{"compound": "CaCdAs", "space_group": "C2/m, No. 12", "method": "r2SCAN", "K0 [GPa]": 49}
{"compound": "NaTiPO5", "space_group": "C2/c, No. 15", "system": "cell parameters taken from NaZrPO5", "method": "HSE06", "calculated minimum direct band gap [eV]": 3.885}
{"compound": "In3PAs2", "space_group": "I-4m2, No. 119", "method": "PET-OMat-S (machine-learned potential)", "K0 [GPa]": 51}
{"compound": "NbZrInAl", "space_group": "P4mm, No. 99", "method": "HSE06", "atomic volume [Å3/atom]": 19.1}
{"compound": "Cs4CrGeBr12", "space_group": "R-3m, No. 166", "system": "+3% uniaxial strain parallel to [0001]", "method": "N12", "average DOS within approximately ±0.4 eV of the Fermi level [states/eV per atom]": 0.862, "spin polarization ratio near the Fermi energy [%]": 26.45, "maximum local spin moment [μB]": 2.261}
{"compound": "Pb3ZrTiRuO9", "space_group": "Amm2", "method": "r2SCAN", "distance from zirconium to the furthest atom in its first coordination sphere [Å]": 2.190}
{"compound": "Y3VCo8", "space_group": "R3m, No. 160", "method": "PBEsol", "remark": "doubtful", "average DOS within approximately ±0.4 eV of the Fermi level [states/eV per atom]": 1.343, "spin polarization ratio near the Fermi energy [%]": -47.44, "maximum local spin moment [μB]": 1.567}
{"compound": "Ta2Ag9Ni", "space_group": "P4/mmm, No. 123", "method": "LDA", "calculated electronic band gap [eV]": 0.00}
{"compound": "TaTiW4", "space_group": "C2/m, No. 12", "method": "r2SCAN", "atomic volume [Å3/atom]": 16.3}
{"compound": "ZrTiSn2Se2", "space_group": "P4mm", "method": "N12", "average DOS within approximately ±0.2 eV of the Fermi level [states/eV per atom]": 0.431}
{"compound": "RbKC2", "space_group": "Cc, No. 9", "method": "PET-OMAD-S (machine-learned potential)", "atomic volume [Å3/atom]": 26.9}
{"compound": "MoFe2Pt3", "space_group": "P4/mmm", "method": "EAM (force field)", "lowest zone-center optical phonon frequency (negative if imaginary) [cm-1]": 54.87}
{"compound": "PtAlO4", "space_group": "I4_1md, No. 109", "method": "r2SCAN", "average DOS within approximately ±0.4 eV of the Fermi level [states/eV per atom]": 0.445}
{"compound": "AsP3", "space_group": "R3m", "system": "-2.25% biaxial strain in the (0001) plane, other dimensions held", "method": "r2SCAN+D3(BJ)", "remark": "doubtful", "strain energy per atom [meV atom⁻¹]": 13.23}
{"compound": "Al8Sb7As", "space_group": "Fmm2", "method": "HSE06", "remark": "doubtful", "conduction-band effective mass [m0]": 0.27}
{"compound": "V6NiGa", "space_group": "Pm-3", "system": "on the lattice of Mo6NiGa", "method": "PBEsol", "magnetic moment per atom [Bohr magnetons per atom]": 0.24}
{"compound": "IrAl8", "space_group": "I4/mmm, No. 139", "system": "at 10 GPa", "method": "PET-OMat-S (machine-learned potential)", "atomic volume [Å3/atom]": 14.4}
{"compound": "CoPtNiSi3", "space_group": "Pmm2, No. 25", "system": "-1% (100) biaxial strain", "method": "r2SCAN", "distance from nickel to the furthest atom in its first coordination sphere [Å]": 2.484, "(100) out-of-plane strain [%]": 1.692}
{"compound": "AgZnGaSe3", "space_group": "Cm, No. 8", "method": "HSE06", "calculated electronic band gap [eV]": 1.06}
{"compound": "In4Al2NAs5", "space_group": "P3m1", "system": "-1% biaxial strain in the (0001) plane", "method": "PBEsol", "strain energy per atom [meV atom⁻¹]": 2.034, "mean biaxial stress (tension positive) [GPa]": -1.322}
{"compound": "TlLi2BiCl6", "space_group": "R-3, No. 148", "method": "SCAN0", "calculated minimum direct band gap [eV]": 5.152}
{"compound": "Rh7Ag", "space_group": "Fm-3m, No. 225", "system": "+1.2% (001) biaxial strain", "method": "optB86b-vdW", "calculated electronic band gap [eV]": 0.00}
{"compound": "ZrTi2V6", "space_group": "C2/m, No. 12", "system": "at 5 GPa", "method": "PBEsol", "average DOS within approximately ±0.2 eV of the Fermi level [states/eV per atom]": 1.555}
{"compound": "LaRu12B6", "space_group": "R-3m, No. 166", "method": "PBEsol", "atomic volume [Å3/atom]": 12.3}